When the band of the bend of OH bonded to Si (the lower in wavenumber of 2 such; 2 modes per cell) at the reacting site before the step O-Ru(C5H5)* + HCOOH → O-Ru(O2CH)* + CpH (earlier: RuCp2 binds at O-H and loses Cp as CpH) on α-cristobalite SiO2(101) slab bearing 4.9 single silanols (≡Si-OH) per square nanometer of surface (lateral cell size 1.6 nm²) is calculated with r2SCAN+rVV10, the share of the named motion in the band is 50 %.
We ran binary-encounter-Bethe (BEB) theory on G0W0 levels//ωB97X-D3(BJ) on gaseous Te(OH)(OiPr) (name: hydroxo(isopropoxo)tellurium) (remark: not checked against measurements) and found that its total electron-impact ionization cross section at 10 eV is 0.520 Å², its total electron-impact ionization cross section at 12 eV is 1.25 Å², its total electron-impact ionization cross section at 15 eV is 3.08 Å², its total electron-impact ionization cross section at 20 eV is 6.90 Å², its total electron-impact ionization cross section at 30 eV is 12.3 Å² and its total electron-impact ionization cross section at 50 eV is 16.7 Å².
We ran LAK on r2SCAN geometries on substitutionally Ce-doped MgZnO2 (Pmc21), Ce_Zn on 3.12% of the Zn sites, 6.6×10²⁰ cm⁻³ (ordered alloy phase, periodic dopants in the neutral charge state, undoped r2SCAN lattice vectors, spin-orbit effects omitted) (remark: the same calculation in HSE06 missed its lab check) and found that its theoretical change in the band gap on doping (between the host-like band edges) is 0.028 eV.
When the elementary step O2* → 2O* on the Ir(100) surface is calculated with rev-vdW-DF2 (remark: it probably has a faster way to split), the O-O distance in the transition state (breaking bond) is 1.61 Å, the magnitude of the transition state's imaginary frequency (rigid slab) is 447 cm-1, the net Bader charge on the adsorbate in the transition state is -0.82 e and the zero-point correction to the forward barrier is -0.03 eV.
We ran r2SCAN on r2SCAN+rVV10 geometries on a surface W atom (bonded to H and 10 W; level with the adsorbate-free surface's top heavy atom; one of 2 alike) beside the adsorbed product of the step NH3 → NH2* + H* (NH3 dissociates at a bond to H) on clean W(110) (coverage 0.88 × 10¹⁴ cm⁻²) (remark: the product may have lower forms) and found that its Bader charge of W (ground state) is 0.13 e and its Bader charge of W (with the core hole, counting its charge) is -0.44 e.
We ran r²SCAN on vacancy-mediated migration of calcium in Ta (space group Im-3m, #229) (Ta-site substitutional–vacancy pair, vacancy also on the Ta site) (remark: not checked against measurements) and found that its migration barrier (in all three dimensions) is 0.99 eV and its top of the highest hop in which the guest moves (above the lowest guest-vacancy pair) is 0.13 eV.
When the reaction MoO2(acac)2* → MoO2(acac)* + acac* on Mo(110) precovered with 9.1 CO per nm² (1.75 nm² cell, acac: acetylacetonate) is calculated with harmonic transition-state theory on r2SCAN+rVV10//rev-vdW-DF2 (remark: the same calculation in rev-vdW-DF2 missed its lab check on clean surfaces' barriers; DFT didn't follow the whole path; may be too fast, as any rise to the separated fragments isn't counted), the log10 of the forward rate constant in s⁻¹ (200 °C) is -2.8, the log10 of the forward rate constant in s⁻¹ (300 °C) is 0.1, the log10 of the forward rate constant in s⁻¹ (400 °C) is 2.1 and the log10 of the reaction probability per collision from the gas (300 °C, if the layer doesn't block it) is 0.0.
We ran PBE0-D3(BJ)//ωB97X-D3(BJ) on gaseous Hf(OMe)4(NCMe) (name: (acetonitrile)tetramethoxohafnium) (remark: not checked against measurements; the ion may have a lower form) and found that its adiabatic electron affinity is 0.39 eV.
We ran r2SCAN+rVV10 on rev-vdW-DF2 geometries on an ordered monolayer of the phosphonic acid C11H25O3P (R-PO(OH)2 → RPO3H* + ½ H2, R = undecyl) on bare Rh(111) (4.02 molecules per nm², 1 per cell) (remark: not checked against measurements) and found that its reaction energy per molecule (from the uncoated surface and the gas, negative if favourable) is -2.60 eV and its work function of the uncoated surface is 5.25 eV.
We ran optB88-vdW//rev-vdW-DF2 on SiHCl2 adsorbed on Si-terminated Mo3Si(110) precovered with 3.7 PF3 per nm² (1.35 nm² cell) (remark: the same calculation in rev-vdW-DF2 missed its lab check on clean surfaces) and found that its formation energy (against HCl(g), SiH4(g) and H2(g)) is -2.39 eV and its change in adsorption energy from the clean surface (positive if weaker) is 0.45 eV.
When layered hexagonal (held flat) Al0.67Sc0.33N with C on 2.08% of the anion sites and O on 2.08% of the anion sites (zero pressure, one Al32Sc16CN46O SQS) is calculated with r²SCAN (remark: not checked against measurements), the lattice constant a is 3.430 Å and the lattice constant c is 4.311 Å.
When an O vacancy with 2 H atoms added near the interface between amorphous SiO2 and β-Ga2O3(-201) (1.0 Å deep, β-Ga2O3 side of interface 1) is calculated with r²SCAN (remark: one site in one model; the passivant doesn't stay bonded at the defect; a nearby site is lower; a lower state of another sort isn't counted; includes a wider rearrangement of the stack; its depth differs with its charge; the same calculation in HSE06 missed its lab check), the transition level above valence band of β-Ga2O3 (+4/+2) is 1.05 eV.
We ran r2SCAN on HSE06 geometries on Cu on Ge's site in diamond-cubic Ge (space group Fd-3m) (at the measured lattice, charge 0, spin 1/2, about Cs symmetry, nucleus: Ge with 1 Cu at 2.30 Å and 3 Ge at 2.45 Å, 2.3 Å from the atom with the most spin) (remark: probably depends on the cell's size; sensitive to the k-mesh; rough, as it's sensitive to the k-mesh; the isotropic part lacks core polarization) and found that its isotropic ⁷³Ge hyperfine coupling a is 3.31 MHz and its axial ⁷³Ge hyperfine coupling b (A∥ = a + 2b) is 0.15 MHz.
When a hydrogen–tantalum defect pair (H_i–Ta_Zr) in m-ZrO2 (charge +1, spin 1/2, about C1 symmetry, nucleus: Zr with 7 O at 2.05 to 2.28 Å, 3.43 Å from the atom with the most spin) is calculated with PBEsol on HSE06 geometries (remark: hardly checked against measurements for such a metal; this charge is never the stable one; the isotropic part is numerically unsure by about 3 MHz; the isotropic part lacks core polarization), the isotropic ⁹¹Zr hyperfine coupling a is -4.60 MHz.
When the aqueous cleavage of the Si-Si bond of SiH(SiH3)2-SiH3 (a cluster model of silicon) by HF2⁻ (1 further explicit water, etchant at 1 mol/L, associative path) is calculated with LC-ωPBE-D3(BJ)/SMD//B3LYP-D4 (remark: this method missed its lab check; in ωB97M-V/SMD it lies below a neighboring minimum, so is no barrier from that side; with so few waters the separated reactants lie too high, so the etchant seems too reactive), the Gibbs energy of the third transition state relative to the separated reactants (H transfer, 25 °C) is 114.1 kJ/mol.
We ran r2SCAN+rVV10 on rev-vdW-DF2 geometries on an ordered monolayer of the amine C10H6F17N (R-NH2 → RNH2*, R = 1H,1H,2H,2H-perfluorodecyl) on bare θ-TaN(0001), ending in Ta (2.69 molecules per nm², 1 per cell) (remark: this kind of calculation missed its lab check; such changes were mostly too negative) and found that its change in work function on coating is -1.41 eV.
When the aqueous cleavage of the Si-H bond of SiF3-H by OH⁻ with N(CH3)4⁺ (3 further explicit waters, etchant at 1 mol/L, its parts already together, an alternative to the lowest path found, associative path) is calculated with ωB97M-V/C-PCM//B3LYP-D4 (remark: this method missed its lab check; rough, as a constrained structure stands in for a saddle), the Gibbs energy barrier at 25 °C (largest rise from the reactants or any minimum reached first) is 115.7 kJ/mol.
When gaseous Al(OH2) (name: aquaaluminium) is calculated with G0W0@ωB97X-D3(BJ)//ωB97X-D3(BJ) (remark: not checked against measurements; a structure keeps a stray imaginary mode), the binding energy of occupied level 7 (counted from the highest, with levels of like energy grouped) is 34.1 eV.
We ran r²SCAN on an O atom (bonded to 3 Ga; 3.32 Å from the defect) at an O vacancy holding two H (charge +2; as one H on metal and a hydroxyl; the missing O was bonded to 3 Ga and 1 Zn; nearest metals Ga at 1.8 Å, Ga at 2.0 Å, Ga at 2.4 Å, Zn at 2.7 Å and Ga at 3.5 Å) in amorphous oxide with a metal composition of In:Ga:Zn = 1:4:1 (remark: not checked against measurements; a learned potential made the glass; without the cell's charged background, about 0.2 eV higher per unit of positive charge; with the core hole its sign may differ) and found that its initial-state O 1s binding-energy shift (relative to its element's mean in the defect-free film) is 0.56 eV and its initial-state O 1s binding-energy shift (relative to the same atom without the defect) is 0.27 eV.
We ran HSE06-D3(BJ)//r2SCAN+rVV10 on the reaction AsH* → As* + H* (decomposition of an adsorbed fragment; the group's H moves to a surface Ge atom that is bonded to its site) bridging neighbouring atoms of two dimers in one row (Ge and Ge) on Si(001)-2×1 slab with Ge as its top layer and no other adsorbates (periodic cell with a 2.36 nm² cross section) (remark: r2SCAN+rVV10 missed its lab check on barriers; its electronic state is in doubt) and found that its reverse barrier is 0.77 eV.
We ran PBEsol ΔSCF on r2SCAN+rVV10 geometries on a Cl atom (bonded to In, and to Hf of the surface) of intact adsorbed InCl3 on HfO2 (amorphous, 6.7 surface OH per nm²) (coverage 0.84 × 10¹⁴ cm⁻²) (remark: its lab check passed, but had no case like this; one small patch, and a learned potential made the glass) and found that its core-level Cl 2p3/2 binding energy (from the vacuum level of the adsorbate-free surface, calibrated to one measured line) is 203.27 eV.
When the gas-phase dissociative electron attachment e⁻ + TiCl4(NCMe) → TiCl4⁻ + MeCN (NCMe: acetonitrile) is calculated with CCSD(T)//ωB97X-D3(BJ) (remark: not checked against measurements; some of this molecule's thresholds have a large triples correction), the thermochemical threshold energy at 0 K is -2.33 eV.
When the 12 non-hydroxyl O atoms (those within 4 Å of the defect) at interstitial H (charge -1; as a hydroxyl; nearest metals Ga at 2.5 Å, In at 2.7 Å, In at 2.9 Å, In at 2.9 Å and In at 3.0 Å) in amorphous oxide with a metal composition of In:Ga:Zn = 3:2:1 is calculated with r²SCAN (remark: not checked against measurements; a learned potential made the glass; it may ionize in a larger cell; metals trap two of the electrons, and in HSE06 such forms are almost never as stable as charge +1; includes a lasting rearrangement of the glass; without the cell's charged background, about 0.2 eV higher per unit of positive charge), the mean initial-state O 1s binding-energy shift (relative to the same atoms without the defect) is -0.10 eV.
When hydrolysis of the Si–Ge bond in the SiGe cluster model SiH2(GeH3)-GeH3 by H2O in aqueous solution (neat H₂O, direct path not via an adduct, 2 added explicit H₂O) is calculated with PBE0-D3(BJ)/SMD//B3LYP-D4 (remark: this method missed its lab check; in ωB97M-V/SMD it lies below a neighboring minimum, so is no barrier from that side), the Gibbs energy of the second transition state relative to the separated reactants (2 H transfers, 25 °C) is 97.7 kJ/mol.
We ran r2SCAN+rVV10 with PBEsol's Born charges and ε∞ on a (100) TiO2/GeO2 SL (anatase) (3 and 1 cation planes in turn, stress-free, space group Pmma, the ideal anatase cell's axes, single domain at 0 K and fixed strain) (remark: this method missed its lab check) and found that its mean static permittivity is 30.7, its static permittivity normal to the layers is 31.9, its static permittivity along a is 31.9, its static permittivity along b is 39.6 and its static permittivity along c is 20.8.
We ran HSE on Re on Ga's site in beta-Ga2O3 (space group C2/m) (on the Ga site with 6 O neighbours at a mean 2.00 Å, net spin 0 μB at charge +4 and 1 μB at charge +3, in a metastable form at charge +4) (remark: such values missed their lab check) and found that its emission width at 0 K (electron capture at charge +4) is 0.52 eV.
We ran r2SCAN+rVV10 on a free-standing (100) film of 6 cation layers cut from polar orthorhombic (Pca21) ZrO2 (polar axis c, 1×2 cell, bare, doped with 2 Lu for Zr and 1 O vacancy per 51 Å² cell, dopants in the outermost cation layer) (remark: not checked against measurements; the doped film is only metastable; the k-mesh can miss a band edge; 4f levels left out) and found that its ionisation energy (face near the dopants) is 7.04 eV, its ionisation energy (far face) is 7.58 eV, its electron affinity (face near the dopants) is 3.05 eV, its electron affinity (far face) is 3.59 eV and its theoretical band gap (counting any surface states) is 3.99 eV.
When an O atom (bonded to 1 In and 2 Ga at 1.86 to 2.08 Å) in amorphous In-Ga oxide (In:Ga = 1:5) (defect-free, quenched sample 6) is calculated with LAK on r2SCAN geometries (remark: such values missed their lab check; a learned potential made the glass), the quadrupole coupling C_Q of ¹⁷O is 4.73 MHz.
When a zinc–magnesium defect pair (Zn_Al–Mg_Al) in wurtzite AlN (charge +1, spin 3/2, about C1 symmetry, nucleus: N with 3 Al at 1.89 to 1.92 Å and 1 Zn at 2.07 Å, 6.12 Å from the atom with the most spin) is calculated with HSE (remark: the ground state is unsure), the principal ¹⁴N hyperfine value (smallest in size) is -2.79 MHz, the principal ¹⁴N hyperfine value (middle in size) is -3.53 MHz, the principal ¹⁴N hyperfine value (largest in size) is 20.9 MHz and the core-polarization part of the isotropic ¹⁴N hyperfine coupling is -8.33 MHz.
We ran RPBE//r2SCAN+rVV10 on the etch step (*N)SiF3 + CHF3(g) → *N(CHF2) + SiF4(g) (CHF3 breaking the last Si-N back bond; once the site has reacted with 2 HF) on amorphous Si3N4 with 4.3 F and 4.3 NH per nm² (at the Si that starts bonded to F at 1.57, F at 1.58, F at 1.58 and N at 1.67 Å, whose 1.67 Å bond breaks, 1.16 nm² cell) (remark: not checked against measurements; one patch of a glass that a learned potential made; one site of one small amorphous model; the surface is metastable, as it has a lower form) and found that its adsorption energy before reaction (negative if bound) is 0.11 eV.
We ran r²SCAN on an O atom (bonded to 2 In and 2 Zn; 3.04 Å from the defect) at interstitial H (charge -1; as H on metal; nearest metals In at 1.8 Å, Zn at 1.8 Å, Zn at 2.8 Å, Zn at 2.9 Å and Zn at 3.0 Å) in amorphous In-Zn oxide (In:Zn = 1:5) (remark: not checked against measurements; a learned potential made the glass; usually not the lowest form at this charge; without the cell's charged background, about 0.2 eV higher per unit of positive charge; with the core hole its sign may differ) and found that its initial-state O 1s binding-energy shift (relative to its element's mean in the defect-free film) is -0.02 eV and its initial-state O 1s binding-energy shift (relative to the same atom without the defect) is -0.23 eV.
When polar Pca2₁ Hf0.5Zr0.5O2 containing Zn on 3.12% of cation sites together with compensating O-site vacancies on 1.56% of O sites (0% biaxially strained (001) film, disorder represented by a single Zr16Hf15ZnO63 SQS, concerted polarization flip along the tetragonal pathway) is calculated with GGA-PBEsol (remark: the same calculation in r2SCAN+rVV10 missed its lab check; real films switch at far lower fields), the intrinsic coercive field from the path's steepest slope (forward) is 10.5 MV/cm and the intrinsic coercive field from the path's steepest slope (backward) is 9.9 MV/cm.